Calculated properties

r²SCAN molecular dynamics predicts that the recoil ejection of Cu from the surface of bare Cu(110) (kick 50° from the outward normal at a random open azimuth to the Cu atom, which has 7 Cu-Cu bonds to the surface and is outermost, 0.72 nm² cell at 0 K, one trajectory after a recoil of 10.89 eV) (remark: may be off, as the trajectory didn't conserve energy well) has a kinetic energy of Cu along the surface normal at t = 134.02 fs of 0.63 eV and a kinetic energy of Cu along the surface normal at t = 173.85 fs of 0.42 eV.